LaPdSiGe (Amm2, no. 38)
functional: r2SCAN+SOC
remark: doubtful: it includes the strain energy of another functional's geometry
ΔE_mix vs. Cmcm LaPdGe2 and Cmcm LaPdSi2: 9.471 meV atom⁻¹